First-principles data

Calculations on Hf2RuCu [No. 225] ([110] axis strained by +1.6%, remaining dimensions unchanged) with MS-PBEl yield a density of states within about 0.2 eV of the Fermi energy of 0.697 states/eV per atom and an average electron speed at the Fermi level of 3.719 10⁵ m/s. With r2SCAN, we obtain for TaW2B6 [No. 166] ([11-20] axis strained by -1.5%, remaining dimensions unchanged) a density of states within about 0.2 eV of the Fermi energy of 0.282 states/eV per atom, a strain-induced change in total energy of 3.860 meV/atom and a σ (uniaxial, tension positive) of -9.725 GPa. Calculations on Ag3H2F [Immm] (at 1.5 GPa) with PBEsol+D3(BJ) yield a density of states within about 0.2 eV of the Fermi energy of 0.089 states/eV per atom. Calculations on IrAgCu3 [No. 8] (+3.6% biaxial (001) strain at constant perpendicular cell length) with r2SCAN yield a density of states within about 0.2 eV of the Fermi energy of 0.576 states/eV per atom, a strain-induced change in total energy of 42.53 meV/atom and a mean in-plane normal stress in the tension-positive convention of 12.67 GPa. Calculations on TiAlSi [No. 63] with LDA yield a density of states within about 0.2 eV of the Fermi energy of 0.453 states/eV per atom. With r2SCAN, we obtain for Nb2MoS5Se [No. 8] a density of states within about 0.2 eV of the Fermi energy of 0.292 states/eV per atom. With vdW-DF3-opt2, we obtain for rock-salt InAs a density of states within about 0.2 eV of the Fermi energy of 0.593 states/eV per atom and an average electron speed at the Fermi level of 8.321 10⁵ m/s. With rVV10, we obtain for Pt3Se4Te2 [P3m1] (at 1 GPa) a density of states within about 0.2 eV of the Fermi energy of 0.349 states/eV per atom. With HSE06, we obtain for MoPt3 [I4/mmm] a density of states within about 0.2 eV of the Fermi energy of 0.537 states/eV per atom and an average electron speed at the Fermi level of 5.816 10⁵ m/s. Calculations on CsCl-type RhIn (under biaxial strain of +0.8% in the (110) plane) with HSE06 yield a density of states within about 0.2 eV of the Fermi energy of 0.424 states/eV per atom, an average electron speed at the Fermi level of 5.180 10⁵ m/s, a strain-induced change in total energy of 1.708 meV/atom and a mean in-plane normal stress in the tension-positive convention of 1.823 GPa. Calculations on Ba2AgCu [No. 160] with TASK yield a density of states within about 0.2 eV of the Fermi energy of 0.641 states/eV per atom and an average electron speed at the Fermi level of 4.100 10⁵ m/s. With r2SCAN+SOC, we obtain for W2CuPd3 [No. 25] (fixed W2PtPd3 cell) a density of states within about 0.2 eV of the Fermi energy of 0.558 states/eV per atom. Calculations on ZrTiPt [No. 74] with HISS yield a density of states within about 0.2 eV of the Fermi energy of 0.422 states/eV per atom. With r2SCAN, we obtain for CdZnGa6 [P4/mmm] a density of states within about 0.2 eV of the Fermi energy of 0.336 states/eV per atom. Calculations on Nb3W2V [No. 123] with r2SCAN+SOC yield a density of states within about 0.2 eV of the Fermi energy of 1.022 states/eV per atom. With r2SCAN+SOC, we obtain for Ag3AuInSn [P3m1] (on the lattice of Pd3AuInSn) a density of states within about 0.2 eV of the Fermi energy of 0.290 states/eV per atom.